Computed values

Task: estimate the hybrid DFT (HSE06) result for monoclinic Rb3Y2PaS6 [#12].
Answer: calculated E_g 0.00 eV

Task: estimate the hybrid DFT (HSE06) result for tetragonal Mg30ZnMnO32 [#123].
Answer: calculated E_g 4.35 eV